DFT results

MACE-MPA-0 (machine-learned potential) run on Ti₂PtPd (Cmmm, No. 65) (remark: without LO-TO splitting) finished: highest optical phonon frequency at Γ = 253 1/cm
DFT-LDA run on BaAgSi₃ (I4mm, No. 107) finished: theoretical VBM–CBM gap = 0.00 eV
DFT (PBEsol) run on BaCaAs₂ (P6̄m2, No. 187), uniaxial strain ε = -2% along [11̄00] finished: average volume per atom = 30.2 Å³ per atom
DFT (PBEsol) run on Zr₂AgGa (P4/mmm, No. 123) finished: lowest zone-centre optic mode frequency (negative when imaginary) = 106.9 1/cm, 300 K lattice-scattering resistivity in the basal plane = 22.24 μΩ·cm, 300 K lattice-scattering resistivity along c = 46.29 μΩ·cm, electron-phonon interaction constant lambda = 0.569, electron mean free path (EMFP) at 300 K = 4.627 nm
PET-OMat-S (machine-learned potential) run on NiAu₂Si (I4̄m2, No. 119) (remark: without LO-TO splitting) finished: highest optical phonon frequency at Γ = 168 1/cm
vdW-DF3-opt1 run on MgZn2S3 (I-4m2), at 1 GPa finished: average volume per atom = 20.1 Å³ per atom
MS-PBEl run on PtPdAgAl (P4mm, No. 99) finished: near-Fermi-level density of states (DOS, window half-width ≈ 0.2 eV) = 0.249 states/eV per atom, Fermi velocity averaged over the Fermi surface = 10.00 10⁵ m/s
PET-MAD-S 1.6+D3(BJ) (machine-learned potential) run on In₅AlAs₆ (P3m1, No. 156), uniaxial strain ε = -0.75% along [11̄00] finished: average volume per atom = 27.0 Å³ per atom
DFT (PBEsol) run on CuInSnS₄ (I4̄, No. 82) finished: ΔHf = -0.45 eV atom⁻¹
HSE06 hybrid DFT run on CuSiO₃ (R3̄, No. 148) finished: net spin moment = 0.20 μB/atom
SCAN+rVV10 run on AuSe₂ (P6₃/mmc, No. 194) finished: theoretical VBM–CBM gap = 0.00 eV
r2SCAN meta-GGA run on MgMnNi₄Au₂N₂ (I4/mmm, No. 139) (remark: not the ground state) finished: cell parameter a = 5.408 angstrom, cell length c = 8.034 angstrom, theoretical density = 10.40 g/cc, average nearest-neighbor distance = 2.090 angstrom